Computed values

- CrO3 (chromic anhydride) [No. 40]: PBE+D3(BJ) (remark: doubtful) electron effective mass 6.65 m_0